First-principles data

PET-MAD-S 1.6 (machine-learned potential) run on SbWAs3 (space group R-3c) finished: stiffness matrix element C44 = 41.28 GPa
PET-OMat-S (machine-learned potential) run on trigonal MgZn5Se3Te3 (space group #156) finished: stiffness matrix element C44 = 16.04 GPa, Hill-averaged Poisson ratio = 0.305, polycrystalline longitudinal elastic wave velocity v_l = 3.818 km/s, transverse wave speed c_T in a polycrystalline solid = 2.023 km/s, Debye temperature Θ_D from the average sound velocity = 223.8 K
PET-OMAD-S (machine-learned potential) run on WC-type niobium mononitride (space group #187), constrained to the WN lattice finished: stiffness matrix element C44 = 220.7 GPa
SevenNet-0 (machine-learned potential) run on rhombohedral Sc2LaAlO6 (space group #146) finished: stiffness matrix element C44 = 64.93 GPa, Hill-averaged Poisson ratio = 0.299, polycrystalline longitudinal elastic wave velocity v_l = 7.239 km/s, transverse wave speed c_T in a polycrystalline solid = 3.878 km/s, Debye temperature Θ_D from the average sound velocity = 566.9 K
SevenNet-0 (machine-learned potential) run on tetragonal Nd2PdO4 (space group #139) finished: stiffness matrix element C44 = 18.09 GPa, Hill-averaged Poisson ratio = 0.360, polycrystalline longitudinal elastic wave velocity v_l = 4.996 km/s, transverse wave speed c_T in a polycrystalline solid = 2.335 km/s, Debye temperature Θ_D from the average sound velocity = 320.7 K
DFT (PBEsol) run on cubic LiNiGa2 (space group #225) finished: stiffness matrix element C44 = 90.99 GPa, Hill-averaged Poisson ratio = 0.281, polycrystalline longitudinal elastic wave velocity v_l = 5.106 km/s, transverse wave speed c_T in a polycrystalline solid = 2.816 km/s, Debye temperature Θ_D from the average sound velocity = 402.4 K
SevenNet-0 (machine-learned potential) run on RbTlSnF6 (space group P3m1) finished: stiffness matrix element C44 = 7.95 GPa, Hill-averaged Poisson ratio = 0.340, polycrystalline longitudinal elastic wave velocity v_l = 2.497 km/s, transverse wave speed c_T in a polycrystalline solid = 1.230 km/s, Debye temperature Θ_D from the average sound velocity = 156.1 K
PET-OMat-S (machine-learned potential) run on Co3PdNi3 (space group R3) finished: stiffness matrix element C44 = 68.68 GPa
PET-OMat-S (machine-learned potential) run on tetragonal TaCuAl2 (space group #139) finished: stiffness matrix element C44 = 52.07 GPa, Hill-averaged Poisson ratio = 0.393
DFT (PBE) run on tetragonal HgCl2 (mercury dichloride) (space group #122) (remark: doubtful: it relaxed to a cell whose proportions differ from the given one's by over 8%) finished: stiffness matrix element C44 = 2.83 GPa, Hill-averaged Poisson ratio = 0.309, polycrystalline longitudinal elastic wave velocity v_l = 1.052 km/s, transverse wave speed c_T in a polycrystalline solid = 0.552 km/s, Debye temperature Θ_D from the average sound velocity = 56.09 K
PET-OMat-S (machine-learned potential) run on tetragonal AgIn4 (space group #139) (remark: doubtful: it relaxed to a cell whose proportions differ from the given one's by over 8%) finished: stiffness matrix element C44 = 2.66 GPa
DFT (PBE) run on fluorite-type niobium dihydride finished: stiffness matrix element C44 = 89.28 GPa, Hill-averaged Poisson ratio = 0.303, polycrystalline longitudinal elastic wave velocity v_l = 6.576 km/s, transverse wave speed c_T in a polycrystalline solid = 3.496 km/s, Debye temperature Θ_D from the average sound velocity = 584.5 K